Simulation summary

1. the CsCl-type IrAl(110) / 7.9 O atoms per nm² / CsCl-type IrAl(110) junction, listed from the bottom up, close-packed rows parallel: DFT (r2SCAN) (remark: an idealized interface; a lower structure may exist) net charge per unit area of the O from Bader analysis -13.3 e/nm²
2. the hcp Ru(0001) / 7 O atoms per nm² / hcp Ru(0001) junction, listed from the bottom up, close-packed rows parallel: DFT (r2SCAN) (remark: an idealized interface; a lower structure may exist) net charge per unit area of the O from Bader analysis -6.3 e/nm²